DFT results

Within DFT-r2SCAN, orthorhombic ordered In<sub>1.5</sub>Ga<sub>0.5</sub>ScP<sub>3</sub> (C222, no. 21) is found to have an electron effective mass of 0.39 m_e.

Within vdW-DF, orthorhombic YAlO<sub>3</sub> (yttrium orthoaluminate) (Pmc2<sub>1</sub>, no. 26) is found to have an electron effective mass of 0.91 m_e.